First-principles data

HSE (33% exact exchange) defect energies in mass action gives GaAs grown in a hydrogen ambient (10^−2 bar, 930 °C, anion share 0) with Mg at a doping level of 10^16.87 cm⁻³ and given a post-growth anneal at 500 °C a log10 of the holes per cm³ of 16.87, a log10 of the compensating charge per cm³ of 12.16 and a supersaturation of -0.685 eV.